Calculated properties

PBEsol run on hexagonal MoSi₂, neutral interstitial Li (Liᵢ), Mo-rich limit, 27-atom supercell (remark: doubtful) finished: formation energy = 4.89 eV
PBEsol run on rutile-type CrO₂, neutral vacant Cr site (VCr), Cr-rich limit, 24-atom supercell finished: formation energy = 6.38 eV
MACE-MPA-0 (machine-learned potential) run on BaSrHf2O6 (space group Cmmm), neutral O vacancy (site 2 of 2), 30-atom cell, from the pure elements finished: formation energy = 6.51 eV
MACE-MPA-0 (machine-learned potential) run on Co₄Al₃Fe (space group Im3̄m), neutral vacant Co site (VCo), relative to the pure elements, supercell of 32 atoms finished: formation energy = 1.34 eV
PET-OMat-S (machine-learned potential) run on ordered Sn₀.₁₂₅Si₀.₃₇₅Ge₀.₅ (space group Pm), neutral vacant Ge site (VGe) (next to 2 Ge and 2 Sn), relative to the pure elements, supercell of 32 atoms finished: formation energy = 1.04 eV
r2SCAN+D3(BJ) run on ordered Sn₀.₀₆₂₅Si₀.₄₃₇₅Ge₀.₅ (space group I4̄m2), neutral antisite Sn on the Ge sublattice (SnGe) (next to 3 Si and 1 Sn), relative to the pure elements, supercell of 32 atoms (remark: doubtful: it includes the strain energy of another functional's geometry) finished: formation energy = 0.63 eV
SevenNet-0 (machine-learned potential) run on tetragonal WSi2 (space group I4/mmm), neutral W vacancy, 27-atom cell, W-rich finished: formation energy = 1.79 eV
PBEsol run on Si₄GeC₃ (space group P4̄3m), neutral Ge self-interstitial (Geᵢ), relative to the pure elements, supercell of 32 atoms finished: formation energy = 2.96 eV
PBE run on ordered Ga₀.₅Al₀.₅As (space group Cm), neutral antisite Al on the Ga sublattice (AlGa) (site 2 of 4), relative to the pure elements, supercell of 32 atoms (remark: doubtful: it includes the strain energy of another functional's geometry) finished: formation energy = -0.30 eV
MACE-MPA-0 (machine-learned potential) run on ordered In₀.₇₅Ga₀.₂₅N (space group P3m1), neutral vacant In site (VIn) (site 1 of 6), relative to the pure elements, supercell of 48 atoms finished: formation energy = 5.23 eV
MACE-MPA-0 (machine-learned potential) run on MgAl₂ (space group P3̄m1), neutral vacant Mg site (VMg), Al-rich limit, 27-atom supercell finished: formation energy = 0.71 eV
AM05 run on CaMg3H8 (space group Immm), neutral Mg vacancy (site 2 of 2), 24-atom cell, from the pure elements (remark: doubtful: it includes the strain energy of another functional's geometry) finished: formation energy = 2.85 eV
r2SCAN+D3(BJ) run on H2CdO2 (space group P-3m1), neutral Cd vacancy, 30-atom cell, from the pure elements finished: formation energy = 6.26 eV
r²SCAN run on GeC (space group P-6m2), neutral Ge interstitial, 36-atom cell, Ge-rich (remark: doubtful: it includes the strain energy of another functional's geometry) finished: formation energy = 7.59 eV
BLYP run on ordered W₀.₅Mo₀.₅O₃ (space group P4mm), neutral vacant O site (VO) (next to 1 W), relative to the pure elements, supercell of 32 atoms (remark: doubtful: it includes the strain energy of another functional's geometry) finished: formation energy = 2.98 eV
MACE-MPA-0 (machine-learned potential) run on Ga₃AsSb₂ (space group Cm), neutral vacant Ga site (VGa) (next to 1 As and 3 Sb), relative to the pure elements, supercell of 30 atoms finished: formation energy = 1.37 eV